Computed values

Within AM05, TiPt2PdSi4 in Pm (-4.5% biaxial strain in the (001) plane) is found to have a theoretical band gap of 0.00 eV.
Within DFT-PBEsol, Co2PtNi2 in #160 (+2.4% (0001) biaxial strain) is found to have a theoretical band gap of 0.00 eV.